Simulation summary

Formula, Symmetry, System, Theory, Theoretical minimum direct band gap [eV]
hexagonal tungsten disilicide, P6222, -1.5% biaxial strain in the (0001) plane, r2SCAN, 0.841
Hf5S3Se7, Cm, -, rev-vdW-DF2, 0.733
GeSiO4, I41md, -, PBE0@PBE, 5.761
orthorhombic PZO (PbZrO3), Amm2, +3.38% shear strain between [001] and [010], PBEsol, 2.801